a shorted capacitor of polar (Pca21) ZrO2 (001) between Pt(111) electrodes, 8 cation planes thick, fcc Pt strained to fit the film, abrupt single-domain model, polarization counted from cubic fluorite | RPBE on r2SCAN+rVV10 geometries (remark: the same calculation in HSE06 missed its lab check; the electrode is strained by up to 5.3%; an electrode reconstructed) | Φ$_p$ (P pointing toward the interface): 1.30 eV